Simulation summary

β-Si3N4(0001) with NH2 and NH coverages of 6.0 and 6.0 nm⁻², band of the N-H stretch of weakly hydrogen-bonded NH bonded to two Si (2 modes per cell) at the reacting site before the step N-H* + SiHCl3 → N-SiHCl2* + HCl, A_cell = 1.5 nm² by rev-vdW-DF2 (remark: not checked against measurements) => infrared intensity (per cell, field normal to the surface) 25 km/mol
α-cristobalite SiO2(101) with 4.9 single silanols per nm², band of the Si-O stretch of OH bonded to Al and Si (one mode per cell) at the reacting site after the step O-SiMe3* + AlMe3 → O-AlMe2* + SiMe4 (earlier: SiMe3(NMe2) binds at O-H and loses NMe2 as HNMe2), 1.6 nm² cell by GGA-PBEsol (remark: not checked against measurements; the product may have lower forms; less sure, as it couples to atoms that were held) => infrared intensity (per cell, field normal to the surface) 16 km/mol